Calculated properties

GGA-PBEsol predicts that BaCrNbO6Sr (No. 216) (remark: not the ground state) has a polycrystalline shear wave velocity of 4.150 km/s and a Debye temperature from elastic constants of 592.4 K.